ZnAl2S4 in I-4; r2SCAN; shear modulus 32 GPa; Young's modulus E 79 GPa
Sc3AlN4 in R-3m; r2SCAN; shear modulus 159 GPa; Young's modulus E 386 GPa
Fe2Ru3IrSn2 in Pn-3m; r2SCAN; shear modulus 102 GPa; Young's modulus E 266 GPa
BiGaO3 in Pcca; r2SCAN; shear modulus 44 GPa; Young's modulus E 114 GPa
BiPtRhIrO6 in Cccm; r2SCAN; shear modulus 80 GPa; Young's modulus E 213 GPa
Mg2NiTi5N8 in C2/m; r2SCAN; shear modulus 105 GPa; Young's modulus E 274 GPa
BaFeNiP2 in I-4m2; r2SCAN; shear modulus 46 GPa; Young's modulus E 115 GPa
SrPbHf2O6 in Pmn21; r2SCAN; shear modulus 85 GPa; Young's modulus E 215 GPa
h-BN; r²SCAN+rVV10; shear modulus 100 GPa; Young's modulus E 245 GPa; vs experimental value: Young's modulus = 84 GPa (hexagonal, ceramic, hot-pressed, parallel direction); BN (cubic (c-BN), F-43m): shear modulus = 405 GPa
WMn3Al4Si4 in P4/mmm; r2SCAN; shear modulus 138 GPa; Young's modulus E 324 GPa
NaFe4In2SbO12 in Pmna; r²SCAN+U; shear modulus 71 GPa; Young's modulus E 187 GPa
LiSiPS in Pca21; r2SCAN; shear modulus 29 GPa; Young's modulus E 73 GPa
YFe2Al2C in P4/mmm; PBEsol; shear modulus 118 GPa; Young's modulus E 286 GPa
Lu3FeCo2C3 in P-4m2; r2SCAN; shear modulus 72 GPa; Young's modulus E 185 GPa
V3Mn3C in Fd-3m; r2SCAN; shear modulus 114 GPa; Young's modulus E 270 GPa
MgSc2S4 in C2/m; r2SCAN; shear modulus 31 GPa; Young's modulus E 82 GPa
Mn6Ga2Ge in C2/m; r2SCAN; shear modulus 58 GPa; Young's modulus E 141 GPa
cubic antiperovskite Mg3SbN; r²SCAN+rVV10; shear modulus 70 GPa; Young's modulus E 166 GPa
Cu2CdMn(AsO4)2 in C2/m; r²SCAN+U; shear modulus 40 GPa; Young's modulus E 109 GPa
Ti2Nb3Fe10Sn5 in Immm; r2SCAN; shear modulus 81 GPa; Young's modulus E 205 GPa
Hf3V2C2 in I4/mmm; PBEsol; shear modulus 96 GPa; Young's modulus E 241 GPa
ZrMnGe in Pnma; r2SCAN; shear modulus 86 GPa; Young's modulus E 208 GPa
CsICl2 in R-3m; r2SCAN; shear modulus 6 GPa; Young's modulus E 16 GPa
Fe2PdAl3 in C2/m; r2SCAN; shear modulus 63 GPa; Young's modulus E 165 GPa